Simulation summary

YCI, two-dimensional crystal; PBEsol; electronic density of states near the Fermi level (within about 0.2 eV) 0.273 states/eV per atom
WMoN₂ in #44, -1.2% uniaxial strain along [010]; MACE-MPA-0 (machine-learned potential); strain energy Es 3.759 meV per atom; uniaxial stress σ (positive in tension) -10.12 GPa